DFT results

Q: What does transition-state theory with Eckart tunneling on PBE0-D3(BJ)//ωB97X-D3(BJ) give for the gas-phase ligand exchange Rh(C2H4)2(acac) + GeH4 → RhH(C2H4)2 + GeH3OC(CH3)(CHC(CH3)(O)) (acac: acetylacetonate) (remark: not checked against measurements; a far lower saddle may exist)?
A: The decadic logarithm of the reaction rate constant in cm³ per molecule per second at 100 °C in the high-pressure limit is -32.4, the decadic logarithm of the reaction rate constant in cm³ per molecule per second at 200 °C in the high-pressure limit is -28.4, the decadic logarithm of the reaction rate constant in cm³ per molecule per second at 300 °C in the high-pressure limit is -25.7 and the decadic logarithm of the reaction rate constant in cm³ per molecule per second at 400 °C in the high-pressure limit is -23.8.

Q: What does transition-state theory with Eckart tunneling on PBE0-D3(BJ)//ωB97X-D3(BJ) give for the reaction of B(CH3)(OH)2 with H2O to form B(OH)3 and CH4 in the gas phase (remark: the same calculation in ωB97M-V missed its lab check on rates)?
A: The decadic logarithm of the reaction rate constant in cm³ per molecule per second at 100 °C in the high-pressure limit is -32.6, the decadic logarithm of the reaction rate constant in cm³ per molecule per second at 200 °C in the high-pressure limit is -28.7, the decadic logarithm of the reaction rate constant in cm³ per molecule per second at 300 °C in the high-pressure limit is -26.0 and the decadic logarithm of the reaction rate constant in cm³ per molecule per second at 400 °C in the high-pressure limit is -24.1.

Q: What does transition-state theory with Eckart tunneling on PBE0-D3(BJ)//ωB97X-D3(BJ) give for the gas-phase protolysis Ti(N(CH3)2)2Cl2 + CH3OH → Ti(N(CH3)2)(CH3O)Cl2 + HN(CH3)2 (remark: the same calculation in ωB97M-V missed its lab check on rates; overstated, as the saddle lies below the reactants)?
A: The decadic logarithm of the reaction rate constant in cm³ per molecule per second at 100 °C in the high-pressure limit is -14.8, the decadic logarithm of the reaction rate constant in cm³ per molecule per second at 200 °C in the high-pressure limit is -14.9, the decadic logarithm of the reaction rate constant in cm³ per molecule per second at 300 °C in the high-pressure limit is -14.9 and the decadic logarithm of the reaction rate constant in cm³ per molecule per second at 400 °C in the high-pressure limit is -14.9.

Q: What does transition-state theory with Eckart tunneling on r2SCAN-D4//ωB97X-D3(BJ) give for the bimolecular gas-phase abstraction step Cl + B(CH3)3 → B(CH2)(CH3)2 + HCl (remark: a lower saddle may exist; overstated, as the saddle lies below the reactants)?
A: The decadic logarithm of the reaction rate constant in cm³ per molecule per second at 100 °C in the high-pressure limit is -9.3, the decadic logarithm of the reaction rate constant in cm³ per molecule per second at 200 °C in the high-pressure limit is -9.3, the decadic logarithm of the reaction rate constant in cm³ per molecule per second at 300 °C in the high-pressure limit is -9.2 and the decadic logarithm of the reaction rate constant in cm³ per molecule per second at 400 °C in the high-pressure limit is -9.2.